Q: What does ωB97X-D3(BJ) give for gaseous Ti(SiH3)(NMe2)3⁻ (doublet, anion of: tris(dimethylamido)(silyl)titanium)?
A: The lowest Hirshfeld spin population of any NMe2 ligand is 0.02 and the maximum Hirshfeld spin population on a single dimethylamido ligand is 0.03.